With DFT-r2SCAN, we obtain for an O atom (bonded to 4 Zn; 3.32 Å from the defect) at an O vacancy holding one H (charge +1; as H on metal; the missing O was bonded to 4 Zn; nearest metals Zn at 1.9 Å, Zn at 1.9 Å, Zn at 2.1 Å, Zn at 2.6 Å and Zn at 3.2 Å) in amorphous In-Zn oxide (In:Zn = 1:5) (remark: such values missed their lab check; a learned potential made the glass) a nuclear quadrupole coupling constant C_Q of ¹⁷O of -2.57 MHz and an EFG asymmetry parameter η of 0.41.
With PBEsol on r²SCAN geometries, we obtain for dissolved Li in Nb4N3 (space group I4/mmm) (rich limits set by the pure elements or spontaneous vacancies, ignoring other compounds) (remark: not checked against measurements) an equilibrium activation energy for diffusion by the interstitial mechanism, relative to its most stable site (Nb-rich limit) of 4.77 eV and an equilibrium activation energy for diffusion by the interstitial mechanism, relative to its most stable site (N-rich limit) of 6.81 eV.
With rev-vdW-DF2, we obtain for atomic H adsorbed on Al/Rh-terminated RhAl(110) precovered with 8.9 CH3 per nm² (1.01 nm² surface supercell) a nearest-neighbour H_ads–Rh_surf distance of 1.73 angstrom and a nearest-neighbour H_ads–Al_surf distance of 1.92 angstrom.
Calculations on a free-standing 2.95 nm thick (001) film of NbAs (space group I41md) (20 atomic layers, unlike faces with the top one Nb-terminated, with 8.3 F atoms/nm² adsorbed in an ordered layer on the top face) with DFT-r2SCAN yield an adsorption height of F relative to the highest film atom of 1.42 angstrom and a shortest F–Nb adsorbate–substrate distance of 2.24 angstrom.